Calculated properties

With r2SCAN with HSE06 band edges, we obtain for RuAl/Cd2SeTe(110) (remark: this method failed a lab check: a barrier's change between two contacts on one III–V crystal; this method failed a lab check: a barrier's change between two nitrides or other such compounds on Si or Ge) an electron barrier of 0.09 eV and a hole barrier of 1.01 eV.